First-principles data

GAM gives CaSiSe₃ (Pm-3m) a bulk elastic modulus of 50 GPa.

SCAN+rVV10 gives BaSb₄O₆ (P4/mmm) (lattice fixed to that of BaV₄O₆) an average DOS within approximately ±0.4 eV of the Fermi level of 0.174 states/eV per atom.

GGA-PBEsol gives Co₆VGe₆ (P6/mmm) (lattice fixed to that of HfCo₆Ge₆) an average DOS within approximately ±0.4 eV of the Fermi level of 0.890 states/eV per atom, a spin polarization ratio near the Fermi energy of 5.55 % and a largest local magnetic moment (spin contribution) of 0.944 μB.

GGA-PBEsol predicts that ordered Cd₀.₇₅Hg₀.₂₅Se (Pm) ((100) in-plane biaxial strain of -3.6%) has an atomic volume of 27 Å3/atom.

GFN1-xTB (tight binding) predicts that TiWSSe₃ (C2/m) (at 1 gigapascals) has an average DOS within approximately ±0.4 eV of the Fermi level of 0.770 states/eV per atom.

PBEsol+D3(BJ) predicts that ZnInGaSe3Te (P1) has a conduction-band effective mass of 0.13 m0.

GW (G₀W₀@HSE06) predicts that Sn₂ZrO₆ (P-31m) has a calculated VBM–CBM gap of 5.6 eV.

rev-vdW-DF2 gives PbNb₅ (Cmmm) an average DOS within approximately ±0.2 eV of the Fermi level of 0.866 states/eV per atom.